Simulation summary

Crystal & Space group & Case & Theory & Remark & ε(+1/0) − E$_{VBM}$ at -2% (001) biaxial strain, lowest-energy orientation [eV] \\
\hline
diamond cubic Si & Fd-3m & Bi on Si's site next to a vacancy of Si, in its lowest form at each charge & HSE & the spin is unsure; it may have changed its form; a charge isn't stable at this strain & -0.207 \\